* NaCuF2 [R-3m, #166]: r2SCAN+U ρ 3.71 g/cm^3, signed distance to the hull of all other phases (positive above) 99 meV/atom
* LiGe [Cmcm, #63]: DFT-r2SCAN ρ 3.88 g/cm^3, signed distance to the hull of all other phases (positive above) 58 meV/atom, cohesive energy 2.97 eV/atom, total DOS at the Fermi energy 0.21 per eV per atom; vs experiment: LiGe (I41/a): density = 3.75 g/cm³
* Ba3BN3 [P6_3/m, #176]: DFT-r2SCAN ρ 5.10 g/cm^3, signed distance to the hull of all other phases (positive above) 147 meV/atom, cohesive energy 4.67 eV/atom
* RbTe2O6 [C2/m, #12]: DFT-r2SCAN ρ 5.45 g/cm^3, signed distance to the hull of all other phases (positive above) -18 meV/atom, cohesive energy 3.75 eV/atom
* NaLiSnS2 [Cmc2_1, #36]: rev-vdW-DF2 ρ 3.40 g/cm^3, total DOS at the Fermi energy 0.076 per eV per atom
* ScBeZn [P-6m2, #187]: DFT-r2SCAN ρ 4.29 g/cm^3, signed distance to the hull of all other phases (positive above) 95 meV/atom, cohesive energy 3.33 eV/atom, total DOS at the Fermi energy 0.48 per eV per atom
* HfTaWB2 [P4_2/mnm, #136]: DFT-r2SCAN ρ 14.81 g/cm^3, signed distance to the hull of all other phases (positive above) 29 meV/atom, cohesive energy 7.63 eV/atom, total DOS at the Fermi energy 0.22 per eV per atom
* Zr3C2Cl2 [R-3m, #166]: DFT-r2SCAN ρ 5.06 g/cm^3, signed distance to the hull of all other phases (positive above) -14 meV/atom, cohesive energy 6.51 eV/atom, total DOS at the Fermi energy 0.22 per eV per atom
* MnBeB3 [Cm, #8]: DFT-r2SCAN ρ 4.22 g/cm^3, signed distance to the hull of all other phases (positive above) 94 meV/atom, cohesive energy 5.28 eV/atom, total DOS at the Fermi energy 0.06 per eV per atom
* Ta9Mo2Tc9 [Pmmm, #47]: DFT-r2SCAN ρ 14.09 g/cm^3, signed distance to the hull of all other phases (positive above) 19 meV/atom, cohesive energy 7.46 eV/atom, total DOS at the Fermi energy 0.24 per eV per atom
* InGe2As [Pmn2_1, #31]: r2SCAN+rVV10 ρ 5.49 g/cm^3, signed distance to the hull of all other phases (positive above) 55 meV/atom, cohesive energy 3.58 eV/atom
* BaZrCl6 [R-3, #148]: r2SCAN+rVV10 ρ 3.09 g/cm^3, signed distance to the hull of all other phases (positive above) 41 meV/atom, cohesive energy 4.47 eV/atom; vs experiment: BaZrCl6 (phase not stated): density = 3.15 g/cm³ (298 K)
* Sb2TeS2 [R-3m, #166]: r2SCAN+rVV10 ρ 5.36 g/cm^3, signed distance to the hull of all other phases (positive above) 109 meV/atom, cohesive energy 3.00 eV/atom
* ThTe5 [Cmcm, #63]: r2SCAN+D4 ρ 6.16 g/cm^3, total DOS at the Fermi energy 0.026 per eV per atom
* CsDySb2Te5 [Pnma, #62]: r2SCAN+rVV10 ρ 5.88 g/cm^3, signed distance to the hull of all other phases (positive above) 12 meV/atom
* Li3Pd2Tl4 [P-3m1, #164]: DFT-r2SCAN ρ 10.20 g/cm^3, signed distance to the hull of all other phases (positive above) 16 meV/atom, cohesive energy 2.64 eV/atom, total DOS at the Fermi energy 0.29 per eV per atom